Calculated properties

| Formula | Symmetry | Case | Theory | Remark | Result |
|---|---|---|---|---|---|
| Co2FeAl | P4/mmm | - | TM | - | volume 11.2 Å³/atom |
| InRaO₆I | P312, no. 149 | - | r2SCAN+D3(BJ)-ATM | without LO-TO splitting | top zone-centre optical mode 694 cm-1 |
| CoGe | P6/mmm, no. 191 | - | MACE-MPA-0 (machine-learned potential) | - | volume 13.7 Å³/atom |
| H4SnP2F2 | C2/m | -3% biaxial strain in the (001) plane, other dimensions held | TASK | - | theoretical Eg 2.42 eV |